Calculated properties

Task: estimate the r²SCAN result for monoclinic Rb2PbSnGeSe4 (Cm).
Answer: electron effective mass 0.37 m₀

Task: estimate the LAK result for rhombohedral InGaAl3P5 (R3m).
Answer: electron effective mass 0.39 m₀

Q: What does r²SCAN+D3(BJ) give for tetragonal In4AlP3As2 (I-4m2)?
A: The electron effective mass is 0.08 m₀.

Q: What does r²SCAN give for Sr2InGaO5 (Ima2)?
A: The electron effective mass is 0.31 m₀.

Task: estimate the PBEsol result for orthorhombic Cu2CaSiTe4 (Fmm2).
Answer: electron effective mass 0.52 m₀

Task: estimate the MVS result for monoclinic Mg2ZrO4 (C2/m).
Answer: electron effective mass 0.91 m₀

Q: What does HISS give for orthorhombic rubidium tin trichloride (Amm2)?
A: The electron effective mass is 0.39 m₀.

Q: What does r²SCAN give for In3GaAl4Sb7As (Pm)?
A: The electron effective mass is 0.05 m₀.